First-principles data

We ran HSE06 ΔSCF on r²SCAN+rVV10 geometries on a surface Si atom (bonded to 3 Si, and to N of the adsorbate; 0.4 Å below the adsorbate-free surface's top heavy atom) beside reacted SiH3(NiPr2) (split into C6H16NSi (on Si) and H (on Si)) on clean Si(100)-p(2×2) surface with asymmetric dimers (coverage = 0.85/nm2) (remark: its lab check passed, but had no case like this; other products may be lower) and found that its Si 2p3/2 XPS peak position on a binding-energy scale zeroed at the adsorbate-free surface's vacuum level and calibrated with one measured line is 105.42 eV and its Si 2p3/2 CLS relative to the substrate component is 1.12 eV.
We ran LAK on r²SCAN geometries on an In atom (neighbours O at 2.10, 2.12, 2.16, 2.18 and 2.41 Å; nearest metal In at 3.27 Å; 3.98 Å from the defect) at an O vacancy (charge +1; the missing O was bonded to 4 In; nearest metals In at 1.7 Å, In at 2.4 Å, In at 2.5 Å, In at 2.8 Å and Zn at 3.6 Å) in amorphous indium-zinc oxide (2:1 In:Zn) (remark: not checked against measurements; a learned potential made the glass; it may ionize in a larger cell; the isotropic part lacks core polarization; this form is never the stable one in HSE06) and found that its ¹¹⁵In isotropic hyperfine coupling constant is 61.0 MHz, its ¹¹⁵In A-tensor principal value (smallest by absolute value) is 55.0 MHz, its ¹¹⁵In hyperfine coupling tensor principal component (intermediate in magnitude) is 56.0 MHz and its ¹¹⁵In hyperfine interaction along the principal axis of strongest coupling is 71.0 MHz.
We ran RPBE//r²SCAN+rVV10 on the removal of one surface atom as H2O(g) on initially bare amorphous InGaZnO4, after adsorbing 1.7 HCl per nm² (1.16 nm² cell) (remark: not checked against measurements; a rebuilt layer, which a real surface needn't reach; an upper bound; one patch of a glass that a learned potential made) and found that its ΔE_rem (minimum over sites found, any ligands supplied by the surface) is 1.60 eV.
We ran RPBE on BAs in F-43m (in shear on (111) along [11-2], other stresses relaxed) and found that its true (Cauchy) shear stress when sheared by 42% is 18.3 GPa, its true (Cauchy) shear stress when sheared by 45.5% is 18.1 GPa and its true (Cauchy) shear stress when sheared by 49% is 18.1 GPa.
We ran transition-state theory on PBEsol on a single Ge adatom on bare Ge(100), with buckled dimers (p(2×2)) (remark: the same calculation in r2SCAN+rVV10 missed its lab check on barriers; the prefactor is assumed, and may be tenfold off) and found that its hop frequency per pathway in the second easiest direction at 25 °C is 0.00013 s⁻¹, its hop frequency per pathway in the second easiest direction at 100 °C is 0.37 s⁻¹, its hop frequency per pathway in the second easiest direction at 250 °C is 3500 s⁻¹ and its hop frequency per pathway in the second easiest direction at 400 °C is 580000 s⁻¹.
We ran HSE06 hybrid DFT on interstitial H next to interstitial O in monoclinic HfO2 in P21/c (charge 0, spin 1/2, about C1 symmetry, nucleus: Hf with 8 O at 2.04 to 2.30 Å, 2.18 Å from the atom with the most spin) (remark: this charge is never the stable one; the isotropic part lacks core polarization) and found that its ¹⁷⁷Hf isotropic hyperfine parameter a_iso is -24.2 MHz and its axial part (A∥ − A_iso)/2 of the ¹⁷⁷Hf hyperfine tensor is -0.92 MHz.
When beta-MoB (J ∥ [10-1] on (101), single crystal, Fuchs-Sondheimer-type diffuse surfaces with p = 0) is calculated with r²SCAN + a Boltzmann size-effect model (remark: not checked against measurements; its bulk resistivity comes from a calculation that missed its lab check), the electrical resistivity as a 5 nm thin film at 295 K is 19.3 μΩ·cm, the electrical resistivity as a 10 nm thin film at 295 K is 16.2 μΩ·cm and the electrical resistivity as a 20 nm thin film at 295 K is 14.7 μΩ·cm.
When the splitting of Ti(CH3)Cl* into TiCl* and CH3* on the Al3Ti(110) surface with aluminum as the outermost layer is calculated with r²SCAN+rVV10//rev-vdW-DF2 (remark: the same calculation in rev-vdW-DF2 missed its lab check), the activation energy from the adsorbed reactant is 0.80 eV.
We ran r²SCAN on r²SCAN+rVV10 geometries on one Cl2 molecule in BPSG oxide with atomic ratios B/Si = 3/14 and P/Si = 2/14 (simulation cell Si28B6P4O75) (site of lowest insertion energy in one supercell, nearest atom of the unperturbed glass 3 Å from its center, tightest contact Cl–O 2.94 Å) (remark: not checked against measurements; the glass is a bond-switching model) and found that its ΔE_sol (free gas → dissolved state, negative if exothermic) is -0.19 eV.
When Ag ad-cluster of 6 atoms on Ru(0001) (adsorption only, no surface reaction) is calculated with DFT (PBEsol) (remark: the same calculation in r2SCAN+rVV10 missed its lab check), the energy of the heaped or upright form less the flat-lying form is 0.70 eV.
We ran HSE06 on r²SCAN+rVV10 geometries on monoclinic (P21/c) HfO2 with Al on 12.5% of the cation sites and compensating vacancies on 3.12% of the O sites, with the dopants filling adjacent cation planes in turn, normal to the polar phase's a axis (no external stress, supercell composition Hf28Al4O62) (remark: not checked against measurements) and found that its ΔE vs. Pca2_1 is -74.8 meV per formula unit.
When Pt migration by the interstitial mechanism in CoSi2 in Fm-3m is calculated with r2SCAN meta-GGA, the q_Bader(Pt) at the transition state is -1.79 e, the magnetic moment of Pt at the transition state is 0.0 Bohr magnetons, the defect relaxation volume in the saddle-point configuration is 21.6 Å^3, the minimum Pt-Si distance at the transition state is 2.30 Å and the minimum Pt-Co distance at the transition state is 2.67 Å.
We ran B3LYP-D4/C-PCM with no outer waters on TaOCl(OH)3(H2O)⁻ (aq) (S = 0 state in a distorted octahedral environment) and found that its maximum harmonic vibrational wavenumber is 3822 cm^-1.
We ran r²SCAN ΔSCF on an O atom (bonded to 1 Ti at 1.80 Å and 2 Al at 1.88 to 1.96 Å; 1.9 Å into the amorphous Al2O3 from the electrode's outer plane) in a stack of TiN(001)/a-Al2O3/TiN(001) stack with 5.2 extra O atoms per nm² (remark: atoms' shifts narrowly missed their lab check; one small model of the interface; the stack has a lower, rebuilt form; the shift's zero is unsure by a few tenths of an eV) and found that its O 1s binding energy shift relative to the average in amorphous Al2O3 at 3 to 5.5 Å from the metal is -0.79 eV.
We ran r²SCAN with semicore states on an O atom (bonded to 2 In and 2 Zn at 1.92 to 2.30 Å) in amorphous In-Ga-Zn oxide (In:Ga:Zn = 2:2:1) (defect-free, quenched sample 8) (remark: such values missed their lab check; a learned potential made the glass) and found that its ¹⁷O QCC (C_Q) is 2.59 MHz.
When perovskite-type SrTiO3 with 2 Nb on the Ti sublattice and 1 vacancy on the Sr sublattice per 8 formula units (most stable configuration found, fully relaxed cell, P2 symmetry) is calculated with DFT (PBEsol) (remark: not checked against measurements), the lowest Γ-point optical phonon frequency (39-atom cell, no LO-TO splitting) is 46 cm^-1 and the max. optical phonon freq. at Γ (39-atom cell, no NAC) is 851 cm^-1.
When a substrate-free brookite-type TiO2 film ((100) orientation, 5 cation layers) (Miller indices referred to a 9.2 × 5.4 × 5.1 Å cell, clean surface) is calculated with LDA on r²SCAN+rVV10 geometries (remark: not checked against measurements; these methods wrongly put other TiO2 phases below rutile), the energy above the bulk P42/mnm rutile phase is 397.8 meV per cation and the energy of the parent bulk crystal relative to bulk rutile (P42/mnm) is -31.7 meV per cation.
When the reaction cyclo[C(CHCH3)CCHCHCH]* → cyclo[C(CCH3)CCHCHCH]* + H* on Si-terminated NiSi2(111) is calculated with rev-vdW-DF2, the d_TS(C-H), breaking bond is 1.76 Å, the imaginary frequency of the transition state (magnitude, rigid slab) is 997 cm^-1, the Bader charge on the adsorbate in the transition state (net) is -2.04 e and the ZPE difference between transition state and initial state is -0.20 eV.
When Si on Mo's site in Mo5Si3 in I4/mcm (site of multiplicity 16 and symmetry m..) is calculated with PBEsol + dilute-defect thermodynamics (remark: not checked against measurements), the apparent defect formation energy at 300 °C, stoichiometric composition is 2.05 eV, the apparent defect formation energy at 300 °C, 0.2 at.% excess Mo is 3.38 eV and the apparent defect formation energy at 300 °C, 0.2 at.% excess Si is 0.67 eV.
We ran DFT (PBEsol) on zinc and hafnium co-doped GaN, hexagonal BN-like polymorph with planarity enforced, 25% and 25% of cation sites respectively (cell and ions relaxed to zero stress, single Ga24Zn12Hf12N48 SQS cell) (remark: not checked against measurements) and found that its total energy relative to the wurtzite structure is 178.3 meV per formula unit.
When the SiF(ads) layer on TiSi2(131) (C54 phase, Si/Ti-term., a < b < c) (simulation cell of 1.11 nm² in the surface plane) is calculated with r²SCAN+rVV10//rev-vdW-DF2 (remark: not checked against measurements), the adlayer energy of formation normalized per adsorbate, 3.6 adsorbates per nm², reference gases HF, SiH4 and H2 is -1.88 eV, the adlayer energy of formation normalized per adsorbate, 5.4 adsorbates per nm², reference gases HF, SiH4 and H2 is -1.81 eV, the adlayer energy of formation normalized per adsorbate, 7.2 adsorbates per nm², reference gases HF, SiH4 and H2 is -1.68 eV, the adlayer energy of formation normalized per adsorbate, 9.0 adsorbates per nm², reference gases HF, SiH4 and H2 is -1.62 eV, the adlayer energy of formation normalized per adsorbate, 10.9 adsorbates per nm², reference gases HF, SiH4 and H2 is -1.49 eV and the adlayer energy of formation normalized per adsorbate, 12.7 adsorbates per nm², reference gases HF, SiH4 and H2 is -1.38 eV.
We ran ωB97M-V/SMD//B3LYP-D4 on the aqueous cleavage of the In-O bond of In(OH)2(H2O)-OZn(OH)(H2O)2 (a cluster model of an oxide of In, Ga, Zn or Sn, such as IGZO or ITO) by H3PO4 (3 additional explicit water molecules, 1 M etchant, pathway in which the metal first binds the incoming group) (remark: this method missed its lab check; the metal has fewer neighbors than in many solids, so may react far more easily than its film; the metal may hold too few waters; ωB97M-V's barriers on metals are below measured ones; forms with a further bridge, which can be much lower, were left out) and found that its gas-phase electronic energy component of the Gibbs free energy of activation at 25 °C is 153.3 kJ/mol, its ΔΔG‡_solv (continuum model, 25 °C) is -118.8 kJ/mol, its ZPE correction to the activation free energy at 25 °C is -8.6 kJ/mol, its thermal contribution to the activation enthalpy (excluding zero-point energy) at 25 °C is -0.2 kJ/mol and its −TΔS‡ at 25 °C is 0.0 kJ/mol.
When a free-standing (001) film of 6 cation layers cut from polar orthorhombic (Pca21) ZrO2 (polar axis c, with 2 H2O taken up on each face and 1 × (H⁺ taken off on the positive face and H⁺ added on the negative face) per 27 Å² cell) is calculated with HSE06 on r²SCAN+rVV10 geometries (remark: not checked against measurements; sensitive to the arrangement of H), the vacuum level difference between the polar faces (positive minus negative) is 0.64 eV.
When CH3CHCH2 on Si-terminated Mo3Si(110) is calculated with detailed balance with unit sticking on rev-vdW-DF2 (remark: this method missed its lab check on binding energies), the log10(k_d/s⁻¹) for desorption at 200 °C is 10.1, the log10(k_d/s⁻¹) for desorption at 300 °C is 11.3 and the log10(k_d/s⁻¹) for desorption at 400 °C is 12.2.